First-principles data

Q: What does a learned potential, on a structure that the potential relaxed and DFT didn't give for MnPd5B2 (Pmn21, orthorhombic)?
A: The mean atomic volume of the structure optimised with a machine-learned potential and not with DFT is 12.48 Å^3/atom, the energy of formation ΔE_f from a machine-learned interatomic potential at the geometry optimized with that potential rather than DFT is -0.287 eV/atom and the ML-potential decomposition energy (negative if stable, structure relaxed by the potential and not by DFT) is 79 meV atom⁻¹.

Q: What does r2SCAN+rVV10 give for TaF3 (C2/m)?
A: The enthalpy of formation is -2.91 eV/atom.

Q: What does r2SCAN, at 300 K with vibrations give for SrNiAl2 (Cmcm)?
A: The phonon-corrected volume V at 300 K from the r2SCAN meta-GGA is 21.13 Å^3/atom.

Q: What does Boltzmann equation in PET-MAD, on a structure that the potential relaxed and DFT didn't give for Cu9Cd3SnAs3S13 (R3, rhombohedral) (temperature: 300)?
A: The mean LTC at 300 K (phonon Boltzmann equation, machine-learned force field) is 0.57 W/m-K, the MLIP-BTE lattice thermal conductivity κ_L in the best-conducting direction at 300 K is 0.63 W/m-K, the lattice contribution to the thermal conductivity at 300 K, minimized over direction (Boltzmann equation, ML interatomic potential) is 0.54 W/m-K, the κ_L,max/κ_L,min at 300 K (MLIP, BTE) is 1.15, the isotopically pure mean κ_L at 300 K (MLIP, BTE) is 0.57 W/m-K and the phonon ⟨Γ/ω⟩ at 300 K (MLIP, BTE) is 6.49 %.